Calculated properties

| crystal | space group | method | result |
|---|---|---|---|
| OsSeS | P213 | r2SCAN | volume 16.3 A^3/atom |
| TlSn2Se2Cl | Pmn21 | DD-r²SCANH with spin-orbit coupling | Eg^dir − Eg (DD-r2SCANH) 0.12 eV |
| SrSnS3 | No. 62 | HSE06+D3 | volume 21.6 A^3/atom |
| Mg2RhH6 | No. 225 | r2SCAN | net magnetization 0.00 Bohr magnetons per atom |